Calculated properties

Calculations on F on O's site next to Y on Ge's site in α-quartz GeO2 (P3121) (in its lowest form at each charge) with r2SCAN (remark: not checked against measurements) yield a transition level above valence band (+1/0) of 0.45 eV, a pressure coefficient of the transition level's height above the valence band (+1/0) of 52 meV/GPa and a pressure coefficient of the transition level's depth below the conduction band (+1/0) of -10 meV/GPa.
Calculations on Cd on Mg's site in MgO (Fm-3m) (net spin 1 μB at charge +1 and 0 μB at charge 0) with HSE06 yield a transition level above valence band (+1/0) of 0.30 eV and a transition level below conduction band (+1/0) of 6.24 eV.
With harmonic transition-state theory on optB88-vdW//rev-vdW-DF2, we obtain for CHCHC* dissociating to CHC* + CH* on Al/Cu-terminated η2 CuAl(001) in the b < c < a axis convention (remark: the same calculation in rev-vdW-DF2 missed its lab check on barriers; the surface itself rearranges; a much lower path may exist) a log10 of the forward rate constant in s⁻¹ (200 °C) of -3.2, a log10 of the forward rate constant in s⁻¹ (300 °C) of -0.4, a log10 of the forward rate constant in s⁻¹ (400 °C) of 1.6 and a log10 of the backward rate constant in s⁻¹ (300 °C, per site at unit coverages) of 1.5.
Calculations on an ordered monolayer of the phosphonic acid C8H19O3P (R-PO(OH)2 → RPO3H* + ½ H2, R = octyl) on clean (100) facet of TiC (packing density 3.57 molecules/nm², 1 per supercell) with optB88-vdW on rev-vdW-DF2 geometries (remark: not checked against measurements; noisy by about 0.05 eV) yield a work function of the uncoated surface of 4.71 eV.
Calculations on the etch step (*Ge)2GeH2 → the surface without it + GeH2(g) (GeH2 leaving; once the site has reacted with 1 H2) on Ge(100)-2×1 with the dangling bond of every dimer atom saturated by one H (1.28 nm² slab model) with HSE06-D3(BJ)//r2SCAN+rVV10 with a ωB97M-V cluster correction (remark: r2SCAN+rVV10 missed its lab check on barriers; a lower path may exist; no saddle was found) yield an activation barrier of 4.14 eV.
With LDA on r2SCAN+rVV10 geometries, we obtain for a t-Hf0.5Zr0.5O2 (100) slab in vacuum (P42/nmc, 8 cation layers) (indexed with a = 3.6 Å, b = 3.6 Å, c = 5.2 Å, alternating Hf/Zr layers, coverage of 1 NH3 per 37 Å² surface cell on each side) (remark: not checked against measurements; the bare film is only metastable; it may have no barrier to the lower form; only metastable) an energy change from the bare film (per NH3 taken up, negative if favorable) of -2.009 eV.
With rev-vdW-DF2, we obtain for an ordered monolayer of the phosphonic acid C6H6F9O3P (R-PO(OH)2 → RPO3H* + ½ H2, R = 1H,1H,2H,2H-perfluorohexyl) on adsorbate-free Co(0001) surface (packing density 2.72 molecules/nm², 1 per supercell) (remark: this kind of calculation missed its lab check; such changes were mostly too negative) a change in work function on coating of -1.13 eV.
Calculations on the etch step HF(g) → F (on 1 Ti) + H (on 1 O), with the surface's Ti-F formed (HF splitting its H-F bond, starting over Ti and O) on fluorinated anatase TiO2(001), with 4.7 terminal F per nm² (1.28 nm² cell) with r2SCAN+rVV10 (remark: not checked against measurements; other bonds change too) yield an energy of the same dissociation (from the separated reactants to its lowest product found, which may be bonded otherwise than in the equation) of -1.06 eV.
With optB88-vdW//rev-vdW-DF2, we obtain for the reaction SiH3Cl* → SiH2Cl* + H* on Si-terminated MnP-type RhSi(011) (axes b < a < c) precovered with 4.4 PF3 per nm² (lateral cell area: 1.58 nm²) (remark: the same calculation in rev-vdW-DF2 missed its lab check on clean surfaces' barriers) a reverse activation barrier from the separately adsorbed products of 0.66 eV.
With r2SCAN, we obtain for the Si–Te complex (Si_Al–Te_As) in zinc-blende aluminum arsenide (F-43m) (charge 0, C3v symmetry, local vibrational mode: the 3rd highest of 3, in a phonon gap) (remark: its lab check passed, but had no case like this) a harmonic wavenumber of 245 cm-1, a harmonic wavenumber (64-site cell, one k-point) of 250 cm-1 and a harmonic wavenumber (³⁰Si in place of ²⁸Si at the defect's Si) of 240 cm-1.
With r2SCAN+rVV10, we obtain for a gain peak (mostly the C-C stretch of CH3 bonded to C) in the infrared difference spectrum (after less before, reacting groups only, field normal to the surface, 20 cm-1 line width) of the step O-H* + Mo(NtBu)2(NMe2)2 → O-Mo(NtBu)2(NMe2)* + HNMe2 on α-cristobalite SiO2(101) slab bearing 4.9 single silanols (≡Si-OH) per square nanometer of surface (A_cell = 1.6 nm²) (remark: not checked against measurements; the product may have lower forms) an infrared intensity gained (per cell, as that of one line of the same height) of 16 km/mol.
Calculations on thermal ALD of W on W(110) from WO2Cl2, then H2 (doses: 10 Pa for 2 s then 100 Pa for 10 s, with 5 s purges) with a mean-field microkinetic model on rev-vdW-DF2 (worse than guessing on published processes) (remark: this model missed its lab check; saturation is unsure, as dense layers rebuild the surface; no growth of W; that may be false, as this functional puts deposition too far uphill) yield a net W growth per cycle (100 °C) of 0.00 atoms/nm², a net W growth per cycle (200 °C) of 0.00 atoms/nm², a net W growth per cycle (300 °C) of 0.00 atoms/nm² and a net W growth per cycle (400 °C) of 0.00 atoms/nm².
With ωB97M-V//ωB97X-D3(BJ), we obtain for the gas-phase dissociative electron attachment e⁻ + PH2(NiPr2) → PH2⁻ + NiPr2 (remark: not checked against measurements) a thermochemical threshold energy at 0 K of 1.54 eV.
With PBEsol (partly with r2SCAN force constants) + T-matrix, we obtain for F on the As site (F_As) in cubic boron arsenide (F-43m) (neutral charge state, relaxed off-site F configuration) (remark: not checked against measurements; from a small supercell, whose images affect the defect strongly) a lowest resonant phonon-scattering frequency (sharp or broad, from the scattering phase shifts) of 3.4 THz.
With PBEsol, we obtain for diffusion of V along the (10-12)[1-210] symmetric tilt GB in hcp Ru (remark: the same calculation in r2SCAN missed its lab check) a migration barrier of the pair of substitutional V and a vacancy on Ru sites (along [1-210]) of 2.46 eV, a migration barrier of the pair of substitutional V and a vacancy on Ru sites (along [10-1-1]) of 2.69 eV and a migration barrier of the V interstitial or interstitialcy (along [1-210]) of 0.42 eV.
With HSE06, we obtain for a Zr-site vacancy (V_Zr) in zirconium orthosilicate (ZrSiO4) (I41/amd) (overall spin moment 1 μB when the defect charge is +1, 0 μB when it is 0) (remark: the carrier changes its orbital on the way; from an extrapolated curve; such barriers missed their lab check, and real ones can be far lower) a classical capture barrier from the configuration-coordinate curves (hole capture at charge 0) of 0.01 eV.